First-principles data

When ordered Mg₀.₂₅Zn₀.₇₅S₀.₅Se₀.₅ (No. 38) is calculated with DD-RSH-CAM, the calculated band gap Eg is 3.55 eV.
When GaAl4N2As3 (R3m) is calculated with PET-MAD-S 1.6 (machine-learned potential), the cell volume per atom is 17.4 Å³/atom.